Calculated properties

crystal & symmetry & method & result \\
\hline
NaBiTi$_2$O$_6$ & R3 & r2SCAN & total magnetic moment per atom 0.00 μB per atom \\
MgSbSe$_2$I & C2/m & HSE06 & computed direct gap E$_g$^dir 1.97 eV \\
Ni3InPbS2 & R-3m & PBEsol & phonon-limited electrical resistivity at room temperature in the lowest-resistivity direction 28.62 μΩ-cm; electrical resistivity anisotropy ratio (max/min) 2.86; phonon contribution to the electrical resistivity at 77 K (Ziman formula) 6.21 μΩ-cm; phonon-limited (1/ρ)(dρ/dT) at room temperature 0.37 % per K; Drude relaxation time at room temperature 11.6 fs; plasma frequency (PBEsol) 3.40 eV \\
LiPtCu6 & P4/mmm & r2SCAN & ρ 10.17 g/cm^3; energy relative to competing phases 17 meV/atom; cohesion energy 3.97 eV atom⁻¹; DOS(E$_F$) 0.24 per eV per atom \\